First-principles data

compound & system & method & remark & ZPE correction to the forward barrier (H) [eV] & zero-point energy contribution to the forward reaction barrier for deuterium [eV] & zero-point vibrational energy correction to the reverse activation barrier, ordinary hydrogen (¹H) [eV] & ZPE correction to the reverse activation energy (D) [eV] & zero-point energy contribution to ΔE of reaction, with hydrogen [eV] & reaction-energy shift from zero-point motion for ²H [eV] \\
\hline
missing O atom near the interface of Al₂O₃ on In₀.₅Ga₀.₅As(001) terminated by cations & 2.0 Å into the amorphous Al2O3 from interface 1, the upper cation-terminated (001) face of In0.5Ga0.5As against Al2O3, total charge 0, reaction: the O vacancy + H2 → 2 H on its cations & r²SCAN & one path at one site in one model; only H's modes are counted; not checked against measurements & 0.026 & 0.018 & -0.044 & -0.031 & 0.069 & 0.049 \\
near-interface oxygen vacancy in the a-Al₂O₃/SnO(001) stack & 7.6 Å into the SnO from interface 1, total charge +1, reaction: H in the O vacancy → the vacancy + H on a nearby anion & r2SCAN+rVV10 & one path at one site in one model; only H's modes are counted; not checked against measurements & -0.022 & -0.015 & -0.188 & -0.133 & 0.166 & 0.118 \\
oxygen vacancy near the a-HfO₂/a-SiO₂ interface (model 2) & 1.0 Å into the amorphous HfO2 from interface 1, total charge 0, reaction: the O vacancy + H2 → 2 H on its cations & r²SCAN & one path at one site in one model; the H2 is bound to the site; the start is hardly a minimum; only H's modes are counted; not checked against measurements & -0.065 & -0.046 & 0.017 & 0.012 & -0.082 & -0.058 \\